Simulation summary

[DFT-PBEsol] TaVN₂ in #143, neutral vanadium vacancy (site 3 of 3), supercell size: 36 atoms: D(E) averaged from about 0.4 eV below to about 0.4 eV above E_F = 0.256 states/eV per atom
[DFT-PBE] ScTaNb₂Re₂ in #44, Nb-site Zr, Zr doping level: 8.33%: unit-cell edge length a = 5.300 Å, lattice parameter b = 5.485 Å, c lattice constant = 7.525 Å, mean distance between the dopant and its 6 nearest neighbours = 2.734 Å, volume change per atom = 0.562 %
[DFT-r2SCAN] TiTa₂NbO₈ (010) in #44, slab thickness = 6.9 Å (remark: doubtful): largest local spin magnetic moment μ_spin = 0.725 μ_B
[PET-OMat-S (machine-learned potential)] Mg₂CdZnTe₄ in #8, neutral Te vacancy (next to 1 Cd, 2 Mg and 1 Zn), 32-atom cell, μ_i = μ_i(pure element): formation enthalpy = 2.87 eV
[PET-OMAD-S (machine-learned potential)] TaNbN in #8: bulk elastic modulus = 249 GPa
[MS2] orthorhombic osmium diboride (100), slab thickness = 8.6 Å: work function = 5.08 eV
[PBE+D3(BJ)] HfSnS2Se2 in Pm, sheet, 2 layers (remark: doubtful): work function = 6.03 eV
[DFT-PBE] Ti₆CN₅ in #12: D(E) averaged from about 0.4 eV below to about 0.4 eV above E_F = 0.393 states/eV per atom
[PBEsol+D3(BJ)] Sb2Te3, As substituting for Te (6-fold site) in a sheet, under -2% of biaxial strain in its plane, 16.7% As: work function = 5.00 eV
[DFT-r2SCAN] AlAs (aluminium arsenide), (110) facet, slab thickness = 12.2 Å (remark: doubtful: it includes the strain energy of another functional's geometry): E_surf = 0.86 J/m^2
[GW (G₀W₀@PBE)] In2Ga2P3As in Cmm2: calculated bandgap energy = 0.96 eV
[DFT-PBE] ferroelectric LiTaO3 in R3c, (11-20) surface, 10.4 Å film: electron affinity = 3.19 eV
[SCAN] Ge₂Si₃ in #8, Si-site As (site 4 of 6), site fraction 1/18 (remark: doubtful: it includes the strain energy of another functional's geometry): energy of substitution = 0.63 eV
[HSE03] Li₂Te (dilithium telluride), film with its surfaces parallel to the (111) planes, approximately 11 Å thick, with In on the outermost Li sites: electron affinity = 2.65 eV
[DFT-PBEsol] AlGa₅Se₃S₃, 2D slab (remark: doubtful): IP = 5.57 eV
[DFT-r2SCAN] IrCo₂Ga₃ in #123, neutral Ir vacancy, 24-atom cell, μ_i = μ_i(pure element) (remark: doubtful: it includes the strain energy of another functional's geometry): formation enthalpy = 0.64 eV